| Crystal | Symmetry | System | Theory | Result |
|---|---|---|---|---|
| tetragonal ILaO4P2 | P4/mmm | - | DFT (r2SCAN) | volume 16 Å^3/atom |
| tetragonal CuMgSc2 | P4/mmm | - | DFT-PBEsol | out-of-plane (c-axis) ρλ product 13.98 10⁻¹⁶ Ω m²; isotropic Poisson ratio (VRH) 0.286; polycrystalline longitudinal sound velocity 5.318 km s⁻¹; transverse sound velocity vt of the polycrystalline aggregate 2.914 km s⁻¹; Debye temperature from elastic wave velocities 357.4 K |
| trigonal CaGa2MgPd2 | P-3m1 | - | DFT-PBEsol | compression modulus 73 GPa |
| tetragonal CuInPd2 | I4/mmm | - | hybrid DFT (HSE06) | formation energy -0.6 eV per atom |
| triclinic Hf2OS5Zn2 | P1 | - | DFT-PBEsol | compression modulus 62 GPa |
| monoclinic GeSi3 | P2/m | -1.5% biaxial strain in the (010) plane | PET-OMat-S (machine-learned potential) | wavenumber of the lowest-lying optical phonon at the Brillouin zone centre (negative if imaginary) 73.82 cm^-1 |
| Ag2GaBSe4 | I-4 | - | hybrid DFT (HSE06) | CBM effective mass 0.14 m₀ |
| Ti4Si3C | Pm-3m | - | hybrid DFT (HSE06) | formation energy -0.3 eV per atom |
| InBi | P4/nmm | - | WC | density of states within about 0.2 eV of the Fermi energy 0.267 states/eV per atom; mean Fermi velocity ⟨vF⟩ 6.655 10⁵ m/s |
| orthorhombic AlAs2B3P2 | Cmm2 | - | hybrid DFT (HSE06) | wavenumber of the lowest-lying optical phonon at the Brillouin zone centre (negative if imaginary) 158.0 cm^-1 |
| tetragonal Al2As5In3 | I-4m2 | - | DFT (r2SCAN) | calculated band gap Eg 0.9 eV |
| hexagonal GeIrPd | P-62m | - | DFT-PBEsol | stiffness matrix element C33 247.7 GPa; stiffness matrix element C44 72.09 GPa; isotropic Poisson ratio (VRH) 0.389; polycrystalline longitudinal sound velocity 4.566 km s⁻¹; transverse sound velocity vt of the polycrystalline aggregate 1.949 km s⁻¹; Debye temperature from elastic wave velocities 267.0 K |
| cubic Al3InSe4 | Pm-3m | +0.8% uniaxial strain along [110] | DFT-PBEsol | density ρ 5.031 g/cm3; mean nearest-neighbour (NN) spacing 2.758 Å; shortest Al nearest-neighbour distance 2.758 Å; longest Al–neighbour distance in the first coordination sphere 2.767 Å; strain averaged over the two transverse directions -0.320 % |
| tetragonal Cl5Cs2Tl | I4mm | - | PET-OMAD-S (machine-learned potential) | stiffness matrix element C44 1.34 GPa; isotropic Poisson ratio (VRH) 0.389; polycrystalline longitudinal sound velocity 1.870 km s⁻¹; transverse sound velocity vt of the polycrystalline aggregate 0.796 km s⁻¹; Debye temperature from elastic wave velocities 81.44 K |
| rhombohedral CdMgSe2 | R3m | - | SOGGA | energy difference ΔE with respect to the P-4m2 phase 0.32 meV per atom |
| orthorhombic RuV3 | Immm | - | optB88-vdW | volume 13 Å^3/atom |